r²SCAN+rVV10 run on SnIBr (tin(II) bromide iodide) in P3m1 finished: Sn–Br nearest-neighbor distance = 3.01 Å, Sn–I nearest-neighbor distance = 3.17 Å
DFT (r2SCAN) run on intermetallic Sc2Pt2Ga in Immm finished: Pt–Ga nearest-neighbor distance = 2.57 Å, Sc–Pt nearest-neighbor distance = 2.76 Å
DFT (r2SCAN) run on W2MnFe3 in R-3m finished: shortest Fe–Fe bond length = 2.37 Å, Mn–Fe nearest-neighbor distance = 2.41 Å, W–Mn nearest-neighbor distance = 2.78 Å
DFT (r2SCAN) run on intermetallic CaPdZn3 in Cmcm finished: shortest Zn–Zn bond length = 2.49 Å, Pd–Zn nearest-neighbor distance = 2.58 Å, Ca–Zn nearest-neighbor distance = 3.01 Å
DFT (r2SCAN) run on sodium calcium fluoride NaCa4F10 in C2/m finished: shortest F–F bond length = 2.06 Å, Na–F nearest-neighbor distance = 2.21 Å, Ca–F nearest-neighbor distance = 2.33 Å
DFT (r2SCAN) run on Cr2CN in Pmm2 finished: Cr–N nearest-neighbor distance = 2.01 Å, Cr–C nearest-neighbor distance = 2.02 Å
DFT (r2SCAN) run on Ba2Pd3AgGa4 in P-4m2 finished: Pd–Ga nearest-neighbor distance = 2.61 Å, Ag–Ga nearest-neighbor distance = 2.62 Å, Ba–Pd nearest-neighbor distance = 3.45 Å
r²SCAN+U run on lanthanum uranium oxide LaUO4 in R-3m finished: U–O nearest-neighbor distance = 2.13 Å, La–O nearest-neighbor distance = 2.48 Å
r²SCAN+rVV10 run on sodium yttrium uranium selenide Na3Y2USe6 in C2/m finished: Y–Se nearest-neighbor distance = 2.87 Å, U–Se nearest-neighbor distance = 2.94 Å, Na–Se nearest-neighbor distance = 2.97 Å
DFT (r2SCAN) run on rubidium magnesium hydride Rb4Mg3H10 in I4/mmm finished: Mg–H nearest-neighbor distance = 1.98 Å, Rb–H nearest-neighbor distance = 2.90 Å
DFT (r2SCAN) run on La2TaO4Cl3 in Pmmn finished: Ta–O nearest-neighbor distance = 1.85 Å, La–O nearest-neighbor distance = 2.29 Å, La–Cl nearest-neighbor distance = 2.99 Å, O–Cl nearest-neighbor distance = 3.06 Å
r²SCAN+rVV10 run on lanthanum bismuth telluride La3BiTe2 in P-3m1 finished: La–Te nearest-neighbor distance = 3.25 Å, La–Bi nearest-neighbor distance = 3.27 Å
DFT (r2SCAN) run on intermetallic TiNi2Rh in P4/mmm finished: shortest Ni–Ni bond length = 2.56 Å, Ti–Rh nearest-neighbor distance = 2.56 Å
DFT (r2SCAN) run on intermetallic Sc2Au8Zn in Immm finished: Au–Zn nearest-neighbor distance = 2.51 Å, shortest Au–Au bond length = 2.82 Å, Sc–Au nearest-neighbor distance = 2.86 Å
DFT (r2SCAN) run on Ca2Co2SiC in Immm finished: Co–C nearest-neighbor distance = 1.75 Å, Co–Si nearest-neighbor distance = 2.28 Å, Ca–C nearest-neighbor distance = 2.55 Å
r²SCAN+U run on FrCoO2 in Cmcm finished: Co–O nearest-neighbor distance = 1.83 Å, Fr–O nearest-neighbor distance = 3.03 Å
DFT (r2SCAN) run on intermetallic La8Co4Ag in C2/m finished: La–Co nearest-neighbor distance = 2.34 Å, Co–Ag nearest-neighbor distance = 2.78 Å
DFT (r2SCAN) run on intermetallic MgNbPd4 in C2/m finished: Mg–Pd nearest-neighbor distance = 2.76 Å, Nb–Pd nearest-neighbor distance = 2.77 Å, shortest Pd–Pd bond length = 2.77 Å
r²SCAN+U run on BaYCoMnO5 in Cm finished: Co–O nearest-neighbor distance = 1.96 Å, Mn–O nearest-neighbor distance = 1.98 Å, Y–O nearest-neighbor distance = 2.36 Å, Ba–O nearest-neighbor distance = 2.73 Å
DFT (r2SCAN) run on intermetallic SrMg2RhGa in P4/mmm finished: Rh–Ga nearest-neighbor distance = 2.41 Å, Mg–Rh nearest-neighbor distance = 2.49 Å, Sr–Mg nearest-neighbor distance = 3.47 Å
r²SCAN+rVV10 run on TlSbH2Cl8 in P-1 finished: H–Cl nearest-neighbor distance = 1.30 Å, Sb–Cl nearest-neighbor distance = 2.38 Å, Tl–Cl nearest-neighbor distance = 3.16 Å
r²SCAN+rVV10 run on ruthenium vanadium telluride RuV5Te12 in C2/m finished: V–Te nearest-neighbor distance = 2.59 Å, Ru–Te nearest-neighbor distance = 2.63 Å
DFT (r2SCAN) run on calcium yttrium selenide CaYSe2 in P4/mmm finished: Ca–Se nearest-neighbor distance = 2.91 Å, Y–Se nearest-neighbor distance = 2.91 Å
r²SCAN+rVV10 run on Na3ScU2Te6 in C2/m finished: Sc–Te nearest-neighbor distance = 2.98 Å, U–Te nearest-neighbor distance = 3.15 Å, Na–Te nearest-neighbor distance = 3.16 Å
DFT (r2SCAN) run on intermetallic K4Mg2PbSn in Amm2 finished: Mg–Sn nearest-neighbor distance = 2.79 Å, Mg–Pb nearest-neighbor distance = 2.83 Å, shortest K–K bond length = 3.77 Å, K–Sn nearest-neighbor distance = 3.79 Å
DFT (r2SCAN) run on Y2PtIn in P4/mmm finished: Y–Pt nearest-neighbor distance = 3.01 Å, Y–In nearest-neighbor distance = 3.31 Å
r²SCAN+rVV10 run on Fr6H5Br in C2/m finished: Fr–H nearest-neighbor distance = 3.06 Å, Fr–Br nearest-neighbor distance = 3.55 Å
DFT (r2SCAN) run on SrMo2O4(PO4)2 in P21/c finished: P–O nearest-neighbor distance = 1.52 Å, Mo–O nearest-neighbor distance = 1.71 Å, Sr–O nearest-neighbor distance = 2.56 Å
r²SCAN+U+rVV10 run on CoMn3O8 in R-3m finished: Co–O nearest-neighbor distance = 1.89 Å, Mn–O nearest-neighbor distance = 1.90 Å
DFT (r2SCAN) run on hafnium palladium antimonide Hf2PdSb in P2_1/m finished: Hf–Pd nearest-neighbor distance = 2.70 Å, Pd–Sb nearest-neighbor distance = 2.72 Å
DFT (r2SCAN) run on lanthanum cobalt platinum arsenide La2CoPt3As4 in P-4m2 finished: Pt–As nearest-neighbor distance = 2.50 Å, Co–As nearest-neighbor distance = 2.55 Å, La–Co nearest-neighbor distance = 3.29 Å
r²SCAN+rVV10 run on C6H2F4 (tetrafluorobenzene) in P2_1/c finished: C–H nearest-neighbor distance = 1.08 Å, C–F nearest-neighbor distance = 1.34 Å